First-principles data

## S vacancy with added F near the interface of amorphous HfO2 on monolayer WS2, within 1L WS2, 1.5 Å away from interface no. 1
HSE06+D3(BJ) results
remark: one site in one model; shallow levels aren't counted; includes a wider rearrangement of the stack; its depth differs with its charge
energetically favoured charge state with the Fermi level at the valence-band maximum of single-layer WS2: 1 e
equilibrium charge state (E_F at the 1L-WS2 CBM): -2 e